First-principles data

We ran r²SCAN+rVV10 on C10H15Br2N3Zn (P-1, no. 2) and found that its elastic constant (C44) is 3.1 GPa, its elastic constant (C55) is 4.0 GPa, its elastic constant (C66) is 2.9 GPa, its elastic constant (C14) is -0.5 GPa, its elastic constant (C15) is -0.4 GPa and its elastic constant (C16) is 0.1 GPa. When Sc4Pd2AuZn (R-3m, no. 166) is calculated with r²SCAN, the permittivity at 633 nm (ε1) is -3.8 and the permittivity at 633 nm (ε2) is 6.6.